First-principles data

Within DFT-r2SCAN, ordered Ti4Al1.5Ga1.5 (C2/m) is found to have a mean distance from Al to its 12 nearest neighbours of 2.762 Å and a mean distance from Ga to its 12 nearest neighbours of 2.763 Å.

Within DFT-PBEsol, Pd2Cu7Al2Sn (Imm2) is found to have a mean distance from Al to its 12 nearest neighbours of 2.623 Å.

Mn2Ni10Al3Ga (Amm2) was studied in DFT-PBEsol, where its mean distance from Al to its 12 nearest neighbours equals 2.517 Å.

Within DFT-r2SCAN, Ti3AlCu12 (Fmm2) is found to have a mean distance from Al to its 12 nearest neighbours of 2.597 Å.

Ca6La3Al2GaN3 (C2/m) was studied in DFT-PBEsol, where its mean distance from Al to its 12 nearest neighbours equals 3.463 Å and its mean distance from Ga to its 12 nearest neighbours equals 3.456 Å.

Ti2Ta2Co4Al5Ni3 (Cm) was studied in DFT-PBEsol, where its mean distance from Al to its 12 nearest neighbours equals 2.702 Å and its mean distance from Ni to its 12 nearest neighbours equals 2.651 Å.

Within DFT-PBEsol, ordered Zn4Al0.5Ga0.5 (C2/m) is found to have a mean distance from Al to its 12 nearest neighbours of 2.785 Å and a mean distance from Ga to its 12 nearest neighbours of 2.792 Å.

Within DFT-r2SCAN, ordered HfAl2.5Ga0.5 (C222) is found to have a mean distance from Al to its 12 nearest neighbours of 2.888 Å.

Within DFT-r2SCAN, Ir21AlCd2 (Immm) is found to have a mean distance from Al to its 12 nearest neighbours of 2.682 Å.

Within DFT-r2SCAN, Ag6Cu3AlIn2 (C2/m) is found to have a mean distance from Al to its 12 nearest neighbours of 2.801 Å and a mean distance from In to its 12 nearest neighbours of 2.875 Å.